Calculated properties

C2CrV2 (#36) by GGA-PBEsol → density of electronic states g(E) within roughly 0.2 eV on either side of the Fermi level 0.660 states/eV per atom
GeRh2SiSr (#129) by GGA-PBEsol (remark: doubtful) → density of electronic states g(E) within roughly 0.2 eV on either side of the Fermi level 0.540 states/eV per atom
Au7Ni2 (#162), uniaxial strain ∥ [1-100]: -1% by HSE → density of electronic states g(E) within roughly 0.2 eV on either side of the Fermi level 0.387 states/eV per atom, strain energy per atom 0.613 meV atom⁻¹, longitudinal stress in uniaxial tension (+) or compression (−) -1.129 GPa
Ge2MoSi4W2 (#42), shear strain of +4.5% between the [001] and [100] directions by LDA → density of electronic states g(E) within roughly 0.2 eV on either side of the Fermi level 0.159 states/eV per atom
MoS2Se2V (#12) by LDA → density of electronic states g(E) within roughly 0.2 eV on either side of the Fermi level 0.518 states/eV per atom
ScTa2Al4 (I4/mmm), on the lattice of ScTa2Ga4 by r2SCAN+D3(BJ)-ATM → density of electronic states g(E) within roughly 0.2 eV on either side of the Fermi level 0.348 states/eV per atom
CCr2Si2Y2 (#12) by r²SCAN → density of electronic states g(E) within roughly 0.2 eV on either side of the Fermi level 0.368 states/eV per atom
PtSi4Ti3 (#6), uniaxial strain ∥ [001]: -0.75% by rSCAN → density of electronic states g(E) within roughly 0.2 eV on either side of the Fermi level 0.572 states/eV per atom
D03 Fe3Ga by GGA-PBEsol → density of electronic states g(E) within roughly 0.2 eV on either side of the Fermi level 0.822 states/eV per atom, mean magnitude of the group velocity on the Fermi surface 2.542 10⁵ m/s, spin polarization near the Fermi level -41.55 %, Hill shear modulus 71.40 GPa, E_Hill 191.7 GPa, single-crystal elastic constant C11 230.8 GPa
C2HfTa (#166) by WC → density of electronic states g(E) within roughly 0.2 eV on either side of the Fermi level 0.285 states/eV per atom, mean magnitude of the group velocity on the Fermi surface 7.321 10⁵ m/s
Ag4Al3Ca2Mg (#115) by TASK → density of electronic states g(E) within roughly 0.2 eV on either side of the Fermi level 0.400 states/eV per atom
GeHf2 (#140), uniaxial strain ∥ [110]: +1.5% by GGA-PBEsol → density of electronic states g(E) within roughly 0.2 eV on either side of the Fermi level 0.414 states/eV per atom, strain energy per atom 2.783 meV atom⁻¹, longitudinal stress in uniaxial tension (+) or compression (−) 3.117 GPa
Al3Ir7 (#12), biaxially strained by +2% in the (010) plane by optB88-vdW → density of electronic states g(E) within roughly 0.2 eV on either side of the Fermi level 0.627 states/eV per atom
Al3Cu2IrSc3 (#189) by TPSS → density of electronic states g(E) within roughly 0.2 eV on either side of the Fermi level 0.904 states/eV per atom
C15 Cr2Ti, P = 4 GPa by r2SCAN-L → density of electronic states g(E) within roughly 0.2 eV on either side of the Fermi level 0.541 states/eV per atom
CaCu2Sn2 (#139) by LDA → density of electronic states g(E) within roughly 0.2 eV on either side of the Fermi level 0.339 states/eV per atom
ZrPdGe (P-6m2) by GGA-PBEsol → density of electronic states g(E) within roughly 0.2 eV on either side of the Fermi level 0.454 states/eV per atom, mean magnitude of the group velocity on the Fermi surface 4.530 10⁵ m/s, Hill shear modulus 70.98 GPa, E_Hill 185.2 GPa, energy relative to the Pnma phase 104.5 meV atom⁻¹, νH 0.304
AgCu2Ga (#123) by GGA-PBEsol → density of electronic states g(E) within roughly 0.2 eV on either side of the Fermi level 0.293 states/eV per atom, mean magnitude of the group velocity on the Fermi surface 10.38 10⁵ m/s, Hill shear modulus 27.51 GPa, E_Hill 77.26 GPa, single-crystal elastic constant C11 194.1 GPa, single-crystal elastic constant C12 73.41 GPa
Al4Cu3Pt (#123) by rMS-RPBEl → density of electronic states g(E) within roughly 0.2 eV on either side of the Fermi level 0.237 states/eV per atom
GeMn8 (#139), biaxially strained by +0.8% in the (001) plane by LDA → density of electronic states g(E) within roughly 0.2 eV on either side of the Fermi level 1.230 states/eV per atom
CdHg2Te3 (#164) by mBEEF (remark: doubtful) → density of electronic states g(E) within roughly 0.2 eV on either side of the Fermi level 0.508 states/eV per atom
AsMnMo (#129) by revTPSS (remark: not the ground state) → density of electronic states g(E) within roughly 0.2 eV on either side of the Fermi level 0.789 states/eV per atom, spin polarization near the Fermi level -49.18 %, maximum site-projected spin moment 3.482 Bohr magnetons
CuPdV3 (#107), biaxially strained by -3% in the (001) plane by r²SCAN → density of electronic states g(E) within roughly 0.2 eV on either side of the Fermi level 0.868 states/eV per atom, strain energy per atom 18.18 meV atom⁻¹, average in-plane normal stress (+ tensile, − compressive) -6.746 GPa
Ta3Ti2V3 (#71) by r²SCAN → density of electronic states g(E) within roughly 0.2 eV on either side of the Fermi level 1.451 states/eV per atom